Simulation summary

[HSE06 ΔSCF on r2SCAN+rVV10 geometries] 2×1-reconstructed Ge(100) slab with both atoms of every dimer singly H-terminated, surface Ge atom (bonded to H and 2 Ge, and to F of the adsorbate; level with the adsorbate-free surface's top heavy atom) beside reacted NF3 (split into F2N (on Ge) and F (on Ge)), coverage 0.78 per nm² (remark: a 3p hole stands in for the 3d one; other products may be lower): Ge 3d5/2 binding energy (referenced to the vacuum level of the adsorbate-free surface, calibrated to one measured line) = 34.69 eV, Ge 3d5/2 core-level shift with respect to the substrate line = 0.99 eV